Simulation summary

formula & space group & case & method & remark & conduction band minimum below the vacuum level [eV] \\
\hline
ordered Cd$_{0.8}$Hg$_{0.2}$S(010) surface & Imm2, #44 & 10.3 Å slab & HSE06 & - & 4.25 \\
MnSe & P63mc & (10-10) surface, 10.8 Å film & SCAN+rVV10 & not the ground state & 4.02 \\
SrLaGaO$_4$(100) surface & I4mm, #107 & 3.8 Å slab & HSE12 & - & 1.23 \\
ZnPSeS$_2$ & - & 2D sheet & r2SCAN & - & 3.75 \\